First-principles data

GdCu2O4 (space group I4_1/a, #88) by HISS → volume 11 Å³ per atom
Mn5Fe2Co3 (space group P4/mmm, #123), +2% biaxial strain in the (100) plane by PBEsol → calculated band gap 0.0 eV
XeC2O4F2 (space group C2/m, #12), -1.5% biaxial strain in the (100) plane by HSE12 → calculated band gap 5.3 eV
AgCu2Bi4 (space group R-3m, #166), at 1.5 GPa by HSE06 → volume 24 Å³ per atom